Simulation summary

[r2SCAN with independent particles and G0W0's gap] triclinic Ti3HfCa4Si4O20 (space group P-1, #2), gap: G0W0, wavelength: 266, thickness: 500: polarization anisotropy of the absorption onset = 0.10 eV, abs. coeff. (266 nm) = 0.00 per μm, photovoltaic efficiency limit for an absorber thickness of 500 nm = 0.0 %, high-frequency dielectric constant ε∞ in the independent-particle approximation = 3.41, reciprocal dispersive power = 40.9
[r2SCAN+rVV10 with independent particles and HSE06's gap] CdSc2S4 (space group Fd-3m): polarization anisotropy of the absorption onset = 0.00 eV, high-frequency dielectric constant ε∞ in the independent-particle approximation = 6.23, photovoltaic efficiency limit for an absorber thickness of 500 nm = 15.7 %, abs. coeff. (589 nm) = 0.89 per μm
[r2SCAN with independent particles and HSE06's gap] rhombohedral Au3Pt9Zr9Y3Sb16 (space group R3m, #160): polarization anisotropy of the absorption onset = 0.01 eV, high-frequency dielectric constant ε∞ in the independent-particle approximation = 25.03, photovoltaic efficiency limit for an absorber thickness of 30 nm = 1.8 %, abs. coeff. (589 nm) = 51.78 per μm
[r2SCAN+U with independent particles and r2SCAN+U's gap] Mn2PtO6 (space group P-31m), gap: own, wavelength: 589, thickness: 500: polarization anisotropy of the absorption onset = 0.06 eV, abs. coeff. (589 nm) = 15.68 per μm, photovoltaic efficiency limit for an absorber thickness of 500 nm = 26.4 %, high-frequency dielectric constant ε∞ in the independent-particle approximation = 10.26
[r2SCAN with independent particles and HSE06's gap] monoclinic Ti7Be4PbSr6BaO26 (space group Cm, #8), gap: HSE06, wavelength: 589, thickness: 500: polarization anisotropy of the absorption onset = 0.03 eV, abs. coeff. (589 nm) = 0.00 per μm, photovoltaic efficiency limit for an absorber thickness of 500 nm = 0.2 %, high-frequency dielectric constant ε∞ in the independent-particle approximation = 4.71, reciprocal dispersive power = 20.1
[r2SCAN with independent particles and HSE06's gap] hexagonal SiC (space group P6_222, #180), gap: HSE06, wavelength: 589, thickness: 500: polarization anisotropy of the absorption onset = 0.19 eV, abs. coeff. (589 nm) = 0.00 per μm, photovoltaic efficiency limit for an absorber thickness of 500 nm = 0.0 %, high-frequency dielectric constant ε∞ in the independent-particle approximation = 9.17; vs observed: SiC (phase not stated): electronic permittivity = 6.7 (approximate)
[r2SCAN+U with independent particles and r2SCAN+U's gap] tetragonal WVYLiO6 (space group P4_2/n, #86): polarization anisotropy of the absorption onset = 0.06 eV, high-frequency dielectric constant ε∞ in the independent-particle approximation = 6.15, abs. coeff. (589 nm) = 8.85 per μm, photovoltaic efficiency limit for an absorber thickness of 30 nm = 10.5 %
[r2SCAN with independent particles and HSE06's gap] orthorhombic Li6BP3O8 (space group Imm2, #44): polarization anisotropy of the absorption onset = 2.00 eV, high-frequency dielectric constant ε∞ in the independent-particle approximation = 3.88, photovoltaic efficiency limit for an absorber thickness of 500 nm = 32.9 %, abs. coeff. (589 nm) = 6.99 per μm
[r2SCAN with independent particles and G0W0's gap] trigonal BeMg19Se20 (space group P3m1, #156), gap: G0W0, wavelength: 589, thickness: 500: polarization anisotropy of the absorption onset = 0.96 eV, abs. coeff. (589 nm) = 0.00 per μm, photovoltaic efficiency limit for an absorber thickness of 500 nm = 3.9 %, high-frequency dielectric constant ε∞ in the independent-particle approximation = 5.32
[r2SCAN+rVV10 with independent particles and HSE06's gap] rhombohedral InS (space group R-3m, #166): polarization anisotropy of the absorption onset = 1.39 eV, high-frequency dielectric constant ε∞ in the independent-particle approximation = 6.52, photovoltaic efficiency limit for an absorber thickness of 500 nm = 25.8 %, abs. coeff. (589 nm) = 2.30 per μm
[r2SCAN with independent particles and HSEsol's gap] Ga3AsP3H3 (space group Cmc21), gap: own, wavelength: 589, thickness: 500: polarization anisotropy of the absorption onset = 0.33 eV, abs. coeff. (589 nm) = 0.00 per μm, photovoltaic efficiency limit for an absorber thickness of 500 nm = 12.4 %, high-frequency dielectric constant ε∞ in the independent-particle approximation = 7.68
[r2SCAN+U with independent particles and r2SCAN+U's gap] Tm2CuFeO6 (space group P21/c): polarization anisotropy of the absorption onset = 0.33 eV, high-frequency dielectric constant ε∞ in the independent-particle approximation = 11.84, abs. coeff. (589 nm) = 8.53 per μm, photovoltaic efficiency limit for an absorber thickness of 50 nm = 4.9 %